Computed values

Calculations on rhombohedral GdNi3PdIn in #160 with SevenNet-0 (machine-learned potential) (remark: doubtful: the cell and its end members may not have kept one structure) yield a mixing energy relative to GdNi4In and GdPd4In in the F-43m structure of 6.363 meV per atom.